Computed values

Compound, Symmetry, Functional, Formation enthalpy [eV/atom]
TaMoRu₃Rh₃, P-6m2, DFT (PBEsol), -0.28